compound; space group; functional; mean atomic volume [Å^3/atom]
Ti2Nb; P21/m; DFT-r2SCAN; 17.5